DFT results

| Crystal | Symmetry | Theory | Calculated smallest direct gap [eV] |
|---|---|---|---|
| NaLi2KI4 | I-42m | HSE06 | 4.812 |